At the HISS+SOC level, AuCuIn2Se4 (I-4) shows a theoretical Eg^dir of 0.788 eV and a harmonic average of the effective mass of holes over crystal directions of 0.176 m_0.